We ran r2SCAN meta-GGA on TaVO₅ [P2₁/m] ((010) biaxial strain, ε = -1.5%) and found that its calculated band gap is 1.78 eV.
When a 2D slab of TiMo₂S₆ is calculated with DFT (PBE), the calculated band gap is 0.00 eV.